First-principles data

triclinic ZnScAlSe3Te (P1, no. 1) | DFT (r2SCAN) | ρ: 4.284 g cm⁻³ | ⟨dNN⟩: 2.468 Å | a: 5.671 Å | lattice parameter b: 5.686 Å | c-axis lattice parameter: 7.202 Å | average distance from the Sc site to its 4 nearest neighbors: 2.632 Å
monoclinic ordered FeAl0.5Ga1.5 (C2, no. 5) | DFT (r2SCAN) | ρ: 7.140 g cm⁻³ | ⟨dNN⟩: 2.540 Å | a: 4.654 Å | lattice parameter b: 8.112 Å | c-axis lattice parameter: 4.734 Å | ∠(a, c) of the conventional cell: 115.1 deg
trigonal Ga2Al4P3Sb3 (P3m1, no. 156) | DFT (r2SCAN) | ρ: 3.949 g cm⁻³ | ⟨dNN⟩: 2.465 Å | a: 4.102 Å | c-axis lattice parameter: 20.36 Å | average distance from the Sb site to its 4 nearest neighbors: 2.603 Å
monoclinic VSi3C4 (Cm, no. 8) | DFT (r2SCAN) | ρ: 3.542 g cm⁻³ | ⟨dNN⟩: 1.895 Å | a: 10.42 Å | lattice parameter b: 3.093 Å | c-axis lattice parameter: 5.408 Å | ∠(a, c) of the conventional cell: 99.72 deg
trigonal SrGe2S3 (P-3m1, no. 164) | DFT (r2SCAN) | ρ: 4.047 g cm⁻³ | ⟨dNN⟩: 2.794 Å | a: 3.993 Å | c-axis lattice parameter: 9.779 Å | average distance from the S site to its 6 nearest neighbors: 2.826 Å
hexagonal TiPdAs (P-62m, no. 189) | DFT (r2SCAN) | ρ: 8.057 g cm⁻³ | ⟨dNN⟩: 2.530 Å | a: 6.550 Å | c-axis lattice parameter: 3.814 Å | average distance from the Pd site to its 4 nearest neighbors: 2.508 Å
cubic TaZrMo4 (F-43m, no. 216) | DFT (r2SCAN) | ρ: 10.32 g cm⁻³ | ⟨dNN⟩: 2.802 Å | a: 7.501 Å | average distance from the Ta site to its 16 nearest neighbors: 3.144 Å
BaSO4 (I41/amd) | DFT (r2SCAN) | ρ: 4.024 g cm⁻³ | ⟨dNN⟩: 1.684 Å | a: 7.551 Å | c-axis lattice parameter: 6.756 Å | average distance from the Ba site to its 8 nearest neighbors: 2.741 Å; vs lab value: BaSO4 (barite, Pnma): density = 4.5 g/cm³ (pure)
TiSiO4 (I-4m2) | DFT (r2SCAN) | ρ: 1.887 g cm⁻³ | ⟨dNN⟩: 1.649 Å | a: 5.585 Å | c-axis lattice parameter: 7.896 Å | average distance from the Ti site to its 4 nearest neighbors: 1.801 Å
trigonal BaTiNb2O8 (P-3m1, no. 164) | hybrid DFT (HSE06) | ρ: 4.069 g cm⁻³ | ⟨dNN⟩: 1.913 Å | a: 5.765 Å | c-axis lattice parameter: 7.075 Å | average distance from the Nb site to its 4 nearest neighbors: 1.835 Å
tetragonal Sc8Zr2LiZn (I4/mmm, no. 139) | DFT (r2SCAN) | ρ: 3.731 g cm⁻³ | ⟨dNN⟩: 3.042 Å | a: 4.618 Å | c-axis lattice parameter: 25.65 Å | average distance from the Li site to its 12 nearest neighbors: 3.018 Å
rhombohedral Zr2BTe (R-3m, no. 166) | DFT (r2SCAN) | ρ: 6.800 g cm⁻³ | ⟨dNN⟩: 2.590 Å | a: 3.668 Å | c-axis lattice parameter: 20.18 Å | average distance from the Zr site to its 3 nearest neighbors: 2.455 Å